adsorbate-free W(110), surface W atom (bonded to 10 W, and to N of the adsorbate; 0.2 Å above the adsorbate-free surface's top heavy atom) beside intact adsorbed HfCp(NMe2)3, 0.88 nm⁻² coverage / r2SCAN+rVV10 (remark: partly dissociated, with a bond stretched by over 18%) / shortest bond length W-W: 2.74 Å / longest bond length W-W: 3.25 Å / bond length W-N (to the adsorbate): 2.21 Å